- InN7P4 (space group Pmn2_1): r2SCAN shifted to the HSE06 gap static refractive index n(0) 2.19, high-frequency dielectric constant ε∞ 4.78, real part of the complex refractive index at 589 nm 2.26, zero-frequency electronic birefringence Δn(0) 0.051, optical anisotropy Δn (589 nm) 0.060, Abbe value 24
- LaPdCrO6 (space group P-31c): r2SCAN shifted to the HSE06 gap static refractive index n(0) 2.62, high-frequency dielectric constant ε∞ 6.88, real part of the complex refractive index at 589 nm 3.19, zero-frequency electronic birefringence Δn(0) 0.256, optical anisotropy Δn (589 nm) 0.276, direct optical absorption onset E_onset at 1 μm⁻¹ 2.05 eV
- FFe2Li2O9P2 (space group P1): r2SCAN+U shifted to the HSE06 gap static refractive index n(0) 2.06, high-frequency dielectric constant ε∞ 4.23, real part of the complex refractive index at 589 nm 2.47, zero-frequency electronic birefringence Δn(0) 0.236, optical anisotropy Δn (589 nm) 0.503, direct optical absorption onset E_onset at 1 μm⁻¹ 1.84 eV
- Ga5As3Se3 (space group Pmm2): r2SCAN+rVV10 shifted to the HSE06 gap static refractive index n(0) 2.91, high-frequency dielectric constant ε∞ 8.48, real part of the complex refractive index at 589 nm 3.31, zero-frequency electronic birefringence Δn(0) 0.027, optical anisotropy Δn (589 nm) 0.086, direct optical absorption onset E_onset at 1 μm⁻¹ 1.99 eV
- Fr2HfLi2Te4 (space group C222): r2SCAN+rVV10 shifted to the HSE06 gap static refractive index n(0) 2.24, high-frequency dielectric constant ε∞ 5.00, real part of the complex refractive index at 589 nm 2.41, zero-frequency electronic birefringence Δn(0) 0.007, optical anisotropy Δn (589 nm) 0.018, direct optical absorption onset E_onset at 1 μm⁻¹ 3.13 eV
- Ce2K2MnSe6 (space group C2/m): r2SCAN+rVV10 shifted to the HSE06 gap static refractive index n(0) 2.59, high-frequency dielectric constant ε∞ 6.71, real part of the complex refractive index at 589 nm 2.31, zero-frequency electronic birefringence Δn(0) 0.528, optical anisotropy Δn (589 nm) 0.519, direct optical absorption onset E_onset at 1 μm⁻¹ 1.44 eV
- MnSb2Se4 (space group C2/m): r2SCAN+rVV10 shifted to the HSE06 gap static refractive index n(0) 3.58, high-frequency dielectric constant ε∞ 12.8, real part of the complex refractive index at 589 nm 4.74, zero-frequency electronic birefringence Δn(0) 0.390, optical anisotropy Δn (589 nm) 0.867, direct optical absorption onset E_onset at 1 μm⁻¹ 1.60 eV
- Cl4FRb (space group C2/c): r2SCAN+rVV10 shifted to the HSE06 gap static refractive index n(0) 1.80, high-frequency dielectric constant ε∞ 3.22, real part of the complex refractive index at 589 nm 1.85, zero-frequency electronic birefringence Δn(0) 0.460, optical anisotropy Δn (589 nm) 0.531, Abbe value 19
- C22H18O6 (space group C2): r2SCAN+rVV10 shifted to the HSE06 gap static refractive index n(0) 1.85, high-frequency dielectric constant ε∞ 3.44, real part of the complex refractive index at 589 nm 1.94, zero-frequency electronic birefringence Δn(0) 0.404, optical anisotropy Δn (589 nm) 0.486, Abbe value 13
- Ba2LaPuO6 (space group P21/c): r2SCAN shifted to the HSE06 gap static refractive index n(0) 2.01, high-frequency dielectric constant ε∞ 4.02, real part of the complex refractive index at 589 nm 2.05, zero-frequency electronic birefringence Δn(0) 0.015, optical anisotropy Δn (589 nm) 0.016, Abbe value 33
- PS2 (space group P2_1): r2SCAN+rVV10 shifted to the HSE06 gap static refractive index n(0) 2.57, high-frequency dielectric constant ε∞ 6.62, real part of the complex refractive index at 589 nm 2.78, zero-frequency electronic birefringence Δn(0) 0.105, optical anisotropy Δn (589 nm) 0.120, direct optical absorption onset E_onset at 1 μm⁻¹ 2.46 eV
- Sc4Zr3O12 (space group P1): r2SCAN shifted to the HSE06 gap static refractive index n(0) 2.06, high-frequency dielectric constant ε∞ 4.23, real part of the complex refractive index at 589 nm 2.09, zero-frequency electronic birefringence Δn(0) 0.032, optical anisotropy Δn (589 nm) 0.034, Abbe value 40
- EuF6KRb2 (space group P2_1/c): r2SCAN shifted to the HSE06 gap static refractive index n(0) 1.38, high-frequency dielectric constant ε∞ 1.90, real part of the complex refractive index at 589 nm 1.38, zero-frequency electronic birefringence Δn(0) 0.002, optical anisotropy Δn (589 nm) 0.002, Abbe value 130
- AsCdNTh (space group R-3m): r2SCAN shifted to the HSE06 gap static refractive index n(0) 3.20, high-frequency dielectric constant ε∞ 10.2, real part of the complex refractive index at 589 nm 3.67, zero-frequency electronic birefringence Δn(0) 0.269, optical anisotropy Δn (589 nm) 0.350, direct optical absorption onset E_onset at 1 μm⁻¹ 1.66 eV
- B2CaO6Zr (space group R-3): r2SCAN shifted to the HSE06 gap static refractive index n(0) 1.77, high-frequency dielectric constant ε∞ 3.14, real part of the complex refractive index at 589 nm 1.79, zero-frequency electronic birefringence Δn(0) 0.072, optical anisotropy Δn (589 nm) 0.075, Abbe value 52
- NdRbSSe (space group R3m): r2SCAN+rVV10 shifted to the HSE06 gap static refractive index n(0) 2.22, high-frequency dielectric constant ε∞ 4.93, real part of the complex refractive index at 589 nm 2.35, zero-frequency electronic birefringence Δn(0) 0.114, optical anisotropy Δn (589 nm) 0.155, Abbe value 11
- BiCl2O2Pr (space group P4mm): r2SCAN shifted to the HSE06 gap static refractive index n(0) 2.17, high-frequency dielectric constant ε∞ 4.70, real part of the complex refractive index at 589 nm 2.23, zero-frequency electronic birefringence Δn(0) 0.074, optical anisotropy Δn (589 nm) 0.079, Abbe value 26
- BiFS (space group P6_3/mmc): r2SCAN shifted to the HSE06 gap with spin–orbit coupling static refractive index n(0) 3.04, high-frequency dielectric constant ε∞ 9.22, real part of the complex refractive index at 589 nm 3.93, zero-frequency electronic birefringence Δn(0) 0.547, optical anisotropy Δn (589 nm) 1.136, direct optical absorption onset E_onset at 1 μm⁻¹ 1.96 eV
- Br6FLi4V (space group Cm): r2SCAN+U+rVV10 shifted to the HSE06 gap static refractive index n(0) 1.82, high-frequency dielectric constant ε∞ 3.30, real part of the complex refractive index at 589 nm 1.88, zero-frequency electronic birefringence Δn(0) 0.012, optical anisotropy Δn (589 nm) 0.024, Abbe value 16
- MgNi2O3 (space group P-3m1): r2SCAN+U shifted to the HSE06 gap static refractive index n(0) 1.99, high-frequency dielectric constant ε∞ 3.98, real part of the complex refractive index at 589 nm 2.04, zero-frequency electronic birefringence Δn(0) 0.000, optical anisotropy Δn (589 nm) 0.001, Abbe value 32
- AsBa6Bi2Sb (space group P2_1/c): r2SCAN+rVV10 shifted to the HSE06 gap static refractive index n(0) 2.91, high-frequency dielectric constant ε∞ 8.49, real part of the complex refractive index at 589 nm 3.89, zero-frequency electronic birefringence Δn(0) 0.097, optical anisotropy Δn (589 nm) 0.230, direct optical absorption onset E_onset at 1 μm⁻¹ 1.27 eV
- Ba3Mn2O9Pt (space group R-3m): r2SCAN+U shifted to the HSE06 gap static refractive index n(0) 2.30, high-frequency dielectric constant ε∞ 5.29, real part of the complex refractive index at 589 nm 2.42, zero-frequency electronic birefringence Δn(0) 0.171, optical anisotropy Δn (589 nm) 0.192, Abbe value 13
- CaCoF4 (space group Cmmm): r2SCAN+U shifted to the HSE06 gap static refractive index n(0) 1.47, high-frequency dielectric constant ε∞ 2.17, real part of the complex refractive index at 589 nm 1.48, zero-frequency electronic birefringence Δn(0) 0.028, optical anisotropy Δn (589 nm) 0.029, Abbe value 81
- Ca2Se3Sn (space group Immm): r2SCAN+rVV10 shifted to the HSE06 gap static refractive index n(0) 3.00, high-frequency dielectric constant ε∞ 8.98, zero-frequency electronic birefringence Δn(0) 0.708, optical anisotropy Δn (589 nm) 0.573, direct optical absorption onset E_onset at 1 μm⁻¹ 1.76 eV, calculated onset–gap separation (E_onset − E_gap) 0.08 eV